{"compound": "tetragonal (P42/nmc) Hf0.75Zr0.25O2 with La on 6.25% of the cation sites and compensating vacancies on 1.56% of the O sites", "system": "stress-free, one quasi-random Hf23Zr7La2O63 cell", "method": "r²SCAN", "remark": "not checked against measurements; the tetragonal cell is distorted, and is tetragonal only on average; the cell is held, and may deform if free", "mean electronic dielectric constant": 4.77}
{"compound": "Y,Ge-codoped m-Hf0.5Zr0.5O2 (P21/c), 6.25% Y and 3.12% Ge per cation site, compensating V_O on 1.56% of O sites", "system": "fully relaxed, single Zr15Hf14Y2GeO63 SQS", "method": "r²SCAN+rVV10", "remark": "not checked against measurements", "mean electronic dielectric constant": 4.63}
{"compound": "polar orthorhombic (Pca2_1) Hf0.5Zr0.5O2, Gd on 6.25% of cation sites, Sc on 6.25% of cation sites, compensating O vacancies on 3.12% of O sites", "system": "fully relaxed, single Hf14Zr14Gd2Sc2O62 SQS", "method": "PBEsol", "remark": "not checked against measurements; the polar phase is strongly distorted", "mean electronic dielectric constant": 5.21}
{"compound": "tetragonal (P42/nmc) ZrO2 with La on 12.5% of the cation sites and compensating vacancies on 3.12% of the O sites", "system": "clamped to the polar phase's (111) plane at +2% biaxial strain, in its own lowest orientation, one quasi-random Zr28La4O62 cell", "method": "LDA", "remark": "not checked against measurements; the tetragonal cell is distorted, and is tetragonal only on average", "mean electronic dielectric constant": 5.40}
{"compound": "tetragonal (P42/nmc) ZrO2 with La on 6.25% of the cation sites, Ce on 3.12% of the cation sites and compensating vacancies on 1.56% of the O sites", "system": "stress-free, one quasi-random Zr29La2CeO63 cell", "method": "r²SCAN", "remark": "not checked against measurements; the tetragonal cell is distorted, and is tetragonal only on average", "mean electronic dielectric constant": 5.08}
{"compound": "P42/nmc-phase Hf0.5Zr0.5O2 whose cation sites are 3.12% Sr and whose O sites are 1.56% vacant, the vacancies compensating the dopant", "system": "Zr16Hf15SrO63 SQS supercell, one configuration, matched to the polar phase's (111) plane at -3% biaxial strain, own lowest-energy orientation", "method": "LDA", "remark": "not checked against measurements; the tetragonal cell is distorted, and is tetragonal only on average", "mean electronic dielectric constant": 5.18}
{"compound": "polar orthorhombic (Pca21) Hf0.5Zr0.5O2 with Be on 6.25% of the cation sites and compensating vacancies on 3.12% of the O sites", "system": "stress-free, one quasi-random Hf15Zr15Be2O62 cell", "method": "r²SCAN", "remark": "not checked against measurements", "mean electronic dielectric constant": 4.69}
{"compound": "tetragonal P42/nmc HfO2 containing 6.25 Sr atoms per 100 cation sites and 3.12 compensating vacancies per 100 O sites (dopants successively filling adjacent cation sheets normal to the polar phase's [010] direction)", "system": "no applied stress or strain, modeled with a Hf30Sr2O62 cell", "method": "LDA", "remark": "not checked against measurements; the tetragonal cell is distorted, and is tetragonal only on average", "mean electronic dielectric constant": 5.08}
{"compound": "monoclinic P21/c HfO2 with 12.5% cation-site Eu doping and 3.12% of O sites vacant for charge compensation", "system": "fully relaxed, single Hf28Eu4O62 SQS", "method": "LDA", "remark": "not checked against measurements", "mean electronic dielectric constant": 4.88}
{"compound": "P42/nmc-phase Hf0.5Zr0.5O2 whose cation sites are 9.38% Be and whose O sites are 4.69% vacant, the vacancies compensating the dopant", "system": "fully relaxed, single Zr15Hf14Be3O61 SQS", "method": "r²SCAN", "remark": "not checked against measurements; the tetragonal cell is distorted, and is tetragonal only on average", "mean electronic dielectric constant": 4.67}
{"compound": "t-phase (P42/nmc) ZrO2 with Sn dopants on 3.12% of cation sites and non-charge-compensating vacancies on 1.56% of O sites", "system": "fully relaxed, single Zr31SnO63 SQS", "method": "r²SCAN+rVV10", "remark": "not checked against measurements", "mean electronic dielectric constant": 5.18}
{"compound": "polar orthorhombic (Pca21) ZrO2 with Al on 12.5% of the cation sites, Si on 6.25% of the cation sites and compensating vacancies on 3.12% of the O sites", "system": "stress-free, one quasi-random Zr26Al4Si2O62 cell", "method": "PBEsol", "remark": "not checked against measurements; the polar phase is strongly distorted", "mean electronic dielectric constant": 5.12}
{"compound": "tetragonal (P42/nmc) ZrO2 doped with 3.12 at.% Te (cation basis)", "system": "fully relaxed, single Zr31TeO64 SQS", "method": "PBEsol", "remark": "not checked against measurements", "mean electronic dielectric constant": 5.70}
{"compound": "Ca-doped polar orthorhombic Hf0.5Zr0.5O2 (Pca2₁) with Ca on 6.25% of cation sites and charge-compensating vacancies on 3.12% of O sites", "system": "fully relaxed, single Hf15Zr15Ca2O62 SQS", "method": "r²SCAN+rVV10", "remark": "not checked against measurements", "mean electronic dielectric constant": 4.76}
{"compound": "polar orthorhombic (Pca21) Hf0.5Zr0.5O2 with Ce on 3.12% of the cation sites", "system": "stress-free, one quasi-random Zr16Hf15CeO64 cell", "method": "LDA", "remark": "not checked against measurements", "mean electronic dielectric constant": 5.42}
{"compound": "monoclinic P21/c HfO2 with 12.5% cation-site Dy doping and 3.12% of O sites vacant for charge compensation", "system": "fully relaxed, single Hf28Dy4O62 SQS", "method": "HSE06", "remark": "not checked against measurements", "mean electronic dielectric constant": 4.17}
{"compound": "tetragonal (P42/nmc) HfO2 doped with 6.25 at.% C (cation basis)", "system": "fully relaxed, single Hf30C2O64 SQS", "method": "HSE06", "remark": "not checked against measurements; the tetragonal cell is distorted, and is tetragonal only on average; the cell is held, and may deform if free", "mean electronic dielectric constant": 4.30}
{"compound": "P42/nmc-phase ZrO2 whose cation sites are 6.25% Mn and whose O sites are 3.12% vacant, the vacancies compensating the dopant", "system": "fully relaxed, single Zr30Mn2O62 SQS", "method": "r²SCAN", "remark": "not checked against measurements", "mean electronic dielectric constant": 5.03}
{"compound": "Al,Si-codoped m-HfO2 (P21/c), 6.25% Al and 3.12% Si per cation site, compensating V_O on 1.56% of O sites", "system": "fully relaxed, single Hf29Al2SiO63 SQS", "method": "r²SCAN+rVV10", "remark": "not checked against measurements", "mean electronic dielectric constant": 4.41}
{"compound": "tetragonal (P42/nmc) HfO2 with Sm on 6.25% of the cation sites and compensating vacancies on 1.56% of the O sites", "system": "stress-free, one quasi-random Hf30Sm2O63 cell", "method": "HSE06", "remark": "not checked against measurements; the tetragonal cell is distorted, and is tetragonal only on average", "mean electronic dielectric constant": 4.42}
{"compound": "yttrium and tungsten co-doped ZrO2, monoclinic P21/c polymorph, 12.5% and 6.25% of cation sites respectively", "system": "fully relaxed, single Zr26Y4W2O64 SQS", "method": "HSE06", "remark": "not checked against measurements", "mean electronic dielectric constant": 4.50}
{"compound": "tetragonal (P42/nmc) HfO2 with Sn on 25% of the cation sites", "system": "stress-free, one quasi-random Hf24Sn8O64 cell", "method": "LDA", "remark": "not checked against measurements", "mean electronic dielectric constant": 5.09}
{"compound": "gallium and niobium co-doped ZrO2, monoclinic P21/c polymorph, 12.5% and 12.5% of cation sites respectively", "system": "fully relaxed, single Zr24Ga4Nb4O64 SQS", "method": "r²SCAN+rVV10", "remark": "not checked against measurements", "mean electronic dielectric constant": 4.99}
{"compound": "polar Pca2₁ ZrO2 with cation-site Gd and anion-site F fractions of 12.5% and 6.25% respectively", "system": "fully relaxed, single Zr28Gd4O60F4 SQS", "method": "LDA", "remark": "not checked against measurements", "mean electronic dielectric constant": 5.23}
{"compound": "tetragonal (P42/nmc) ZrO2 with Al on 6.25% of the cation sites and V on 6.25% of the cation sites", "system": "stress-free, one quasi-random Zr28Al2V2O64 cell", "method": "r²SCAN", "remark": "not checked against measurements; the tetragonal cell is distorted, and is tetragonal only on average", "mean electronic dielectric constant": 5.01}
{"compound": "tetragonal (P42/nmc) Hf0.5Zr0.5O2 doped with 6.25 at.% Ce (cation basis)", "system": "Hf15Zr15Ce2O64 SQS supercell, one configuration, matched to the polar phase's (111) plane at -2% biaxial strain, own lowest-energy orientation", "method": "LDA", "remark": "not checked against measurements; the tetragonal cell is distorted, and is tetragonal only on average", "mean electronic dielectric constant": 5.40}
{"compound": "Y,Ta-codoped polar orthorhombic ZrO2 (Pca2₁) with 12.5% Y and 12.5% Ta on the cation sites", "system": "fully relaxed, single Zr24Y4Ta4O64 SQS", "method": "LDA", "remark": "not checked against measurements", "mean electronic dielectric constant": 5.47}
{"compound": "P42/nmc-phase ZrO2 whose cation sites are 18.8% Sb and whose O sites are 4.69% vacant, the vacancies compensating the dopant", "system": "fully relaxed, single Zr26Sb6O61 SQS", "method": "LDA", "remark": "not checked against measurements; the tetragonal cell is distorted, and is tetragonal only on average", "mean electronic dielectric constant": 5.87}
{"compound": "In-doped polar orthorhombic HfO2 (Pca2₁) with In on 18.8% of cation sites and charge-compensating vacancies on 4.69% of O sites", "system": "fully relaxed, single Hf26In6O61 SQS", "method": "LDA", "remark": "not checked against measurements; the polar phase is strongly distorted", "mean electronic dielectric constant": 5.06}
{"compound": "tetragonal (P42/nmc) Hf0.5Zr0.5O2 with Cr on 12.5% of the cation sites and compensating vacancies on 3.12% of the O sites", "system": "stress-free, one quasi-random Hf14Zr14Cr4O62 cell", "method": "LDA", "remark": "not checked against measurements; the tetragonal cell is distorted, and is tetragonal only on average", "mean electronic dielectric constant": 5.68}
{"compound": "P42/nmc-phase ZrO2 whose cation sites are 6.25% Ga and whose O sites are 1.56% vacant, the vacancies compensating the dopant", "system": "Zr30Ga2O63 SQS supercell, one configuration, matched to the polar phase's (001) plane at -3% biaxial strain, own lowest-energy orientation", "method": "r²SCAN", "remark": "not checked against measurements", "mean electronic dielectric constant": 4.98}
{"compound": "polar orthorhombic (Pca2_1) HfO2, La on 12.5% of cation sites, Ce on 6.25% of cation sites, compensating O vacancies on 3.12% of O sites", "system": "fully relaxed, single Hf26La4Ce2O62 SQS", "method": "r²SCAN+rVV10", "remark": "not checked against measurements; the polar phase is strongly distorted", "mean electronic dielectric constant": 4.83}